[r²SCAN] CaAg2InS4 [I-42m, #121]: mean net atomic charge of Ag from Bader analysis = 0.47 e, mean net atomic charge of Ca from Bader analysis = 1.57 e, mean net atomic charge of In from Bader analysis = 1.32 e, mean net atomic charge of S from Bader analysis = -0.96 e
[r2SCAN+rVV10] Rb3Sr2CaCl9 [P-3m1, #164]: enthalpy of formation = -2.60 eV per atom
[r²SCAN] BaBiTeO6 [P312, #149]: saturation magnetic polarisation Js = 0.068 T, spin polarization at EF = 53 %
[r²SCAN] NaLiCe2S4 [Imma]: per-atom electron population of the occupied Ce(5d) states = 1.7, per-atom electron population of the occupied Ce(4f) states = 1.2, centroid of the occupied Ce 4f PDOS (E_VBM = 0) = -0.41 eV, per-atom electron population of the occupied S(3p) states = 4.8, centroid of the occupied S 3p PDOS (E_VBM = 0) = -3.21 eV